Simulation summary

monoclinic DyBiBr6 [C2, #5] | r²SCAN+rVV10 shifted to the HSE06 gap | RI (long-wavelength limit): 2.07 | electronic dielectric constant: 4.30 | index of refraction at 589 nm: 2.16 | long-wavelength refractive-index anisotropy: 0.053 | birefringence at 589 nm: 0.063 | Abbe number: 16
rhombohedral Pm3Sm5N8 [R-3m, #166] | r²SCAN shifted to the HSE06 gap | RI (long-wavelength limit): 3.64 | electronic dielectric constant: 13.2 | index of refraction at 589 nm: 2.73 | long-wavelength refractive-index anisotropy: 0.001 | birefringence at 589 nm: 0.003 | lowest photon energy with direct absorption coefficient α_dir ≥ 1 μm⁻¹: 0.74 eV
trigonal MgInIO6 [P-31c, #163] | r²SCAN shifted to the HSE06 gap | RI (long-wavelength limit): 1.87 | electronic dielectric constant: 3.49 | index of refraction at 589 nm: 1.90 | long-wavelength refractive-index anisotropy: 0.056 | birefringence at 589 nm: 0.053 | Abbe number: 39
rhombohedral K3(B12H12)Br [R-3m, #166] | r²SCAN shifted to the HSE06 gap | RI (long-wavelength limit): 1.77 | electronic dielectric constant: 3.12 | index of refraction at 589 nm: 1.79 | long-wavelength refractive-index anisotropy: 0.007 | birefringence at 589 nm: 0.008 | Abbe number: 41